With HSE, we obtain for interstitial H in the near-interface region of the HfO2/GaAs(110) system (6.2 Å into the GaAs from interface 2, the lower (110) face of GaAs against HfO2, bonded to 1 As + 1 Ga at charge +1, bonded to 1 Ga at charge -1) (remark: one site in one model; its depth differs with its charge; this method missed its lab check) a (+1/-1) charge transition level above the VBM of GaAs of 0.80 eV, a thermodynamic transition level (+1/-1), energy below the conduction band edge of GaAs of 0.45 eV, an ε(+1/-1) − E_VBM, a-HfO2 of 3.98 eV and an energy from the +1/-1 transition level up to the amorphous HfO2 CBM of 1.57 eV.

Calculations on Al(N(CH3)2)2I on Al-terminated D0_23 ZrAl3(110) with detailed balance with unit sticking on RPBE//rev-vdW-DF2 (remark: the same calculation in rev-vdW-DF2 missed its lab check on binding energies; some starts fell apart, so it may be short-lived) yield a log10 of the desorption rate constant in s⁻¹ at 200 °C of 4.9, a log10 of the desorption rate constant in s⁻¹ at 300 °C of 7.6 and a log10 of the desorption rate constant in s⁻¹ at 400 °C of 9.4.

With BEEF-vdW on rescaled rev-vdW-DF2 geometries, we obtain for Ir_Zr in ZrSi2(021) (Si-terminated, site depth 1.1 Å) (axes c < a < b) (remark: the same calculation in rev-vdW-DF2 missed its lab check on pure metals) a substitution energy of Ir for Zr relative to bulk Ir and bulk Zr of 1.09 eV and a ΔE_seg (this site minus the equivalent site at 4.6 Å depth) of -1.63 eV.

With HISS, we obtain for a near-interface V_Ge at SiO2/relaxed Si0.25Ge0.75(001) (9.0 Å into the Si0.25Ge0.75 from interface 2, at a site bonded to 3 Ge + 1 Si) (remark: one site in one model; not converged with the cell's size; the same calculation in HSE06 missed its lab check) a (-2/-3) charge transition level above the VBM of Si0.25Ge0.75 of 1.05 eV.

With RPBE, we obtain for H diffusion along the Σ3 (111)[1-10] symmetric tilt grain boundary in fcc Cu (remark: the same calculation in r2SCAN missed its lab check) an activation energy for diffusion along [1-10] (including any defect formation energy) of 0.31 eV, an activation energy for diffusion along [11-2] (including any defect formation energy) of 0.31 eV, an activation energy difference relative to bulk diffusion, along the easiest direction of 0.00 eV and a Qgb − Qv + E_seg (minimum over directions, E_seg < 0 for segregation) of 0.00 eV.

Calculations on an O atom occupying a Se lattice site complexed with a P atom occupying a Se lattice site in 2H-tungsten(IV) selenide (2H polytype, at the measured lattice, charge -1, C3v symmetry, local vibrational mode: the 2nd highest of 5, 2-fold degenerate) with r²SCAN yield a Δω_harm (¹⁶O → ¹⁸O at the defect O) of -26.1 1/cm.

Calculations on the gas-phase dissociation Si(NMe2)4⁺ → Si(NMe2)3 + NMe2⁺ (rearranged) with ωB97M-V//ωB97X-D3(BJ) (remark: not checked against measurements) yield a D(0 K) of 2.79 eV.

With HSE06 on r2SCAN geometries, we obtain for a Ga atom (bonded to 4 O; 2.80 Å from the defect) at an O vacancy (charge 0; the missing O was bonded to 3 Ga; nearest metals Ga at 1.4 Å, Ga at 1.6 Å, Ga at 2.0 Å, Ga at 2.8 Å and Zn at 3.1 Å) in a-Ga-Zn-O (cation ratio Ga:Zn = 5:1) (remark: such values missed their lab check; a learned potential made the glass) a ⁷¹Ga C_Q of -26.2 MHz.

Calculations on the reaction Al(N(CH3)2)(hfac)* → Al(hfac)* + N(CH3)2* on Al/Cu-terminated θ-CuAl2(101) (hfac: hexafluoroacetylacetonate) with RPBE//rev-vdW-DF2 yield an energy barrier for the surface reaction from the adsorbed initial state of 0.97 eV.

With PBEsol on r2SCAN geometries, we obtain for In diffusing by the vacancy mechanism in nickel monoaluminide (Pm-3m) (starting from In on Ni's site and a vacancy of Ni, whose lowest pair has In moved to Al's site) (remark: not checked against measurements; an upper bound; activation energies built on it missed their lab check) an Em (3D) of 2.63 eV and a peak energy of the highest impurity–vacancy exchange step, measured from the most strongly bound impurity–vacancy pair of 1.20 eV.

Calculations on interstitial Ag in 4H-SiC (P63mc) (4H polytype, charge 0, spin 1/2, about Cs symmetry, nucleus: C with 4 Si at 1.88 to 1.90 Å, 2.88 Å from the atom with the most spin, mean of 2 alike) with r2SCAN on HSE06 geometries (remark: this charge is never the stable one) yield an integrated spin magnetization in the atom's Voronoi volume of 0.036 electrons.

With LAK on r2SCAN geometries, we obtain for an O atom (bonded to 2 In and 1 Ga; to 2 In, 1 Ga and 1 Zn without the defect; 3.19 Å from the defect) at interstitial H (charge +1; as a hydroxyl; nearest metals In at 2.7 Å, In at 2.7 Å, In at 2.9 Å, Zn at 3.1 Å and In at 3.1 Å) in In-Ga-Zn oxide (amorphous, 10:1:1 metal atomic ratio) (remark: such values missed their lab check; a learned potential made the glass) a ¹⁷O quadrupolar coupling constant C_Q of 4.07 MHz.

Calculations on a gain peak (mostly the O-H stretch of hydrogen-bonded OH bonded to Si; the lower in wavenumber of 2 such) in the infrared difference spectrum (after less before, reacting groups only, field normal to the surface, 20 cm-1 line width) of the step Si-O-H* + HfCl4 → Si-O-HfCl3* + HCl (earlier: SiCl4 binds at O-H and loses Cl as HCl, then H2O replaces the grafted group's Cl with OH, releasing HCl (three times)) on (101) surface of α-cristobalite SiO2 with 4.9 Q³ silanols/nm² (1.6 nm² cell) with r2SCAN+rVV10 (remark: not checked against measurements; the product may have lower forms) yield an infrared intensity per cell of a single line as high as the gain peak of 28 km/mol.

Calculations on the reaction Ni(CH2CHCH2)(Cp)* → Ni(CH2CHCH2)* + (Cp)* on Ni/Si-terminated NiSi(111) precovered with 4.3 I per nm² (1.16 nm² cell) with r2SCAN+rVV10//rev-vdW-DF2 (remark: the same calculation in rev-vdW-DF2 missed its lab check on clean surfaces' barriers; the layer rearranges into a higher form than its reference, and a lower one may exist; DFT didn't follow the whole path) yield an energy barrier for the surface reaction from the adsorbed initial state of 0.77 eV.

Calculations on an In atom (neighbours O at 2.07, 2.07, 2.08 and 2.10 Å; nearest metal Zn at 3.09 Å; 2.3 Å from the defect) at an O vacancy with one H 3.2 Å away (charge 0; as H on metal; the missing O was bonded to 3 In and 1 Ga; the metals nearest to the vacant site are In at 1.9 Å, Zn at 2.1 Å, In at 2.3 Å, Ga at 3.0 Å and Ga at 3.5 Å) in low-density a-InGaZnO4 model with ρ = 5.53 g·cm⁻³ with HSE06 on r2SCAN geometries (remark: not checked against measurements; a learned potential made the glass; this method's Ga and In couplings were 30 to 70% too small in two measured radicals; the isotropic part lacks core polarization; this form is never the stable one in HSE06) yield a Fermi contact term for ¹¹⁵In of 464 MHz, a weakest principal hyperfine coupling to the indium-115 nucleus of 455 MHz, a second-strongest principal hyperfine coupling to the indium-115 nucleus of 457 MHz and a strongest principal hyperfine coupling to the indium-115 nucleus of 481 MHz.

With ωB97M-V without VV10//ωB97X-D3(BJ), we obtain for gaseous Fe(cod) (name: (1,5-cyclooctadiene)iron) (remark: not checked against measurements; spin-contaminated) an α_iso (static, electronic) of 18.5 Å³.

With HSE, we obtain for a Si dangling bond (backed by two O and one Si) with added S near the interface of SiO2 on Si(001) (model 2) (0.9 Å into the amorphous SiO2 from interface 1) (remark: one site in one model; the passivant also bonds to other atoms) a net spin moment of the cell at charge +1 of 0.00 Bohr magnetons, a d(S–O), shortest bond of the S atom, q = +1 of 1.754 Å and a q_IAO(S), charge state +1 of 0.10 e.

With r²SCAN, we obtain for interstitial H near the HfO2/Ge(001) interface (1.2 Å into the Ge from interface 2, the lower (001) face of Ge against HfO2, bonded to 1 O at charge +1, bonded to 1 O at charge -1, Fermi level at the VBM of Ge, against H2 molecules) (remark: one site in one model; includes a wider rearrangement of the stack; not checked against measurements) a ΔEf, charge state 0 of 0.64 eV.

With rev-vdW-DF2, we obtain for SiH3_ad on the CoSi(100) facet terminated by both Co and Si and already bearing CH3 at a surface density of 6.8 nm⁻² (1.17 nm² cell) a net Bader charge of the adsorbate of 0.07 e, a ΔΦ_ads of 0.13 eV and an ω_max of the adsorbate (harmonic) of 2193 1/cm.

Calculations on O_i near the SiO2/4H-SiC(0001) and (000-1) interfaces (structure model 3) (0.7 Å into the amorphous SiO2 from interface 1, the Si face, (0001), of 4H-SiC against SiO2, bonded to 1 C + 1 Si at charge +2, bonded to 2 Si at charge -2) with HSE (remark: one site in one model; a charge may be bound only by the small cell) yield a net spin moment of the cell at charge -1 of 1 Bohr magnetons, a d(O–C), shortest bond of the O atom, q = -1 of 1.416 Å, a q_IAO(O), charge state -1 of -0.61 e and a Hirshfeld spin population of the most spin-polarized atom, Si, charge state -1 of 0.18 Bohr magnetons.

Calculations on the dissociation of adsorbed RhCl(CO)2 into adsorbed Rh(CO)2 and Cl on Si-precovered Rh(211) (3.7 Si atoms per nm²) (1.07 nm² cell) with r2SCAN+rVV10//rev-vdW-DF2 (remark: the same calculation in rev-vdW-DF2 missed its lab check on clean surfaces' barriers; a bond is so stretched that an adsorbate may be little more than its pieces; a ligand is bound by another atom than usual; an adsorbed state may be short-lived; it may split as it lands; no saddle, as the path falls straight to the products; the slab's lower magnetic state isn't used; the top lies below the separated reactants or products) yield an Ea along the proposed path (from the adsorbed reactant) of -0.06 eV.

With optB88-vdW//rev-vdW-DF2, we obtain for the reaction Mo(CH3NCH2)* → Mo* + CH3NCH2* on Mo/Si-terminated tetragonal MoSi2(110) (remark: the same calculation in rev-vdW-DF2 missed its lab check; the saddle has no imaginary mode on a rigid slab) an energy barrier for the surface reaction from the adsorbed initial state of 0.64 eV.

With LAK on r2SCAN geometries, we obtain for an O atom (bonded to 2 In and 1 Ga at 1.83 to 2.18 Å) in a-In-Ga-O (cation ratio In:Ga = 1:2) (defect-free, quenched sample 7) (remark: such values missed their lab check; a learned potential made the glass) a ¹⁷O quadrupolar coupling constant C_Q of 5.21 MHz.

Calculations on an O atom (bonded to 2 In, 1 Ga and 1 Zn; 3.20 Å from the defect) at an O vacancy holding one H (charge -1; as H on metal; the missing O was bonded to 2 In and 2 Zn; nearest metals In at 1.4 Å, In at 2.3 Å, Zn at 2.4 Å, Zn at 3.1 Å and Zn at 3.1 Å) in In-Ga-Zn oxide (amorphous, 2:1:3 metal atomic ratio) with HSE06 on r2SCAN geometries (remark: such values missed their lab check; a learned potential made the glass; it may ionize in a larger cell; metals trap two of the electrons, and in HSE06 such forms are almost never as stable as charge +1) yield a ¹⁷O quadrupolar coupling constant C_Q of -2.87 MHz.